Simulation summary

PBEsol run on La6AgIn (#187) finished: shear modulus (Hill average) = 13.34 GPa, Young's modulus (Hill average) = 36.21 GPa, elastic constant C11 = 64.63 GPa, elastic constant C12 = 34.97 GPa, elastic constant C13 = 27.05 GPa, elastic constant C33 = 71.78 GPa
r²SCANh run on ScGe2SbTe5 (P3m1), +4.5% shear strain between [1-100] and [0001] finished: calculated band gap = 0.73 eV